Computed values

WC predicts that orthorhombic silver indium sulfide(0 1 0) surface (d$_{slab}$ = 8.2 Å) has an electron affinity of 4.65 eV.

WC gives tetragonal Nb1 O4 V1(1 1 0) surface in I4$_{1}$md (d$_{slab}$ = 4.7 Å) an electron affinity of 4.84 eV.

HSEsol gives orthorhombic La1 N2 O1 Ta1(1 1 0) surface in Fmmm (d$_{slab}$ = 11.2 Å) an electron affinity of 3.28 eV.

DFT-HSE06 predicts that a $\mathrm{Cd_{Ga}}$ center (site 4 of 4) in a sheet of ordered GaSe$_{0.75}$S$_{0.25}$ (sublattice concentration 1/16) (remark: doubtful) has an electron affinity of 5.40 eV.

revPBE predicts that rutile tin dioxide(1 0 0) surface (d$_{slab}$ = 9.5 Å) has an electron affinity of 6.18 eV. When SnO2 (P42/mnm) is measured, the electron affinity is 4.9 eV.

DFT-HSE06 gives the (010) surface of SnGe2Te3 in Cm (4.3 Å film) an electron affinity of 3.90 eV.

DFT-PBE predicts that the (110) surface of NaAlAsI in Fmmm (8.8 Å film) has an electron affinity of 3.73 eV.

HSE06@PBE predicts that the (0 0 1) facet of stishovite (silica) (d$_{slab}$ = 6.7 Å) has an electron affinity of 3.86 eV. Experiment gives SiO2 (phase not stated) an electron affinity of 0.9 eV.

r²SCAN+rVV10 predicts that an ultrathin sheet of monoclinic ordered Sb$_{2}$S$_{1.5}$Te$_{1.5}$ in Cm (2 ML) has an electron affinity of 4.59 eV.

PBE+D3(BJ) gives a sheet of BiSbSeTe2 in R3m (2 layers) (remark: doubtful) an electron affinity of 4.54 eV.

DFT-PBE predicts that a $\mathrm{Al_{Hg}}$ center in a sheet of mercuric sulfate (sublattice concentration 1/4) (remark: doubtful) has an electron affinity of 6.15 eV.

PBE0@PBE predicts that tetragonal hafnium oxide(1 0 0) surface (d$_{slab}$ = 7.1 Å) has an electron affinity of 1.16 eV. When HfO2 (phase not stated) is measured, the electron affinity is 2.7 eV.

revPBE gives trigonal In3 P2 Sb1(11$\bar{2}$0) surface in P3m1 (d$_{slab}$ = 4.3 Å) an electron affinity of 3.27 eV.

PBE0@PBE predicts that the (11-20) surface of MgZnO2 in R-3m (7.6 Å film) has an electron affinity of 3.26 eV.

DFT-PBE predicts that the (110) surface of NaC in I41/acd (11.8 Å film) has an electron affinity of 1.71 eV.

HSE06@PBE predicts that an ultrathin sheet of trigonal Mo1 Se1 Te1 in P3m1 (3 ML) (remark: doubtful) has an electron affinity of 4.08 eV.